rev-vdW-DF2//r²SCAN+rVV10 run on bare silicon (001) wafer surface, 2×1 reconstructed, reaction C (second layer) + Si (top layer) → C (top layer) + Si (second layer) (direct exchange between the top two layers; the two bonded atoms swap places directly, with no adatom or vacancy to help), surface cell area 2.36 nm² (remark: not checked against measurements; a bare dimer is flat rather than buckled in some state; a structure isn't fully relaxed; its electronic state is in doubt) finished: activation barrier (from an intermediate) = 1.75 eV, reverse barrier (from an intermediate) = 2.13 eV, overall barrier (largest rise from any state to a later one) = 1.79 eV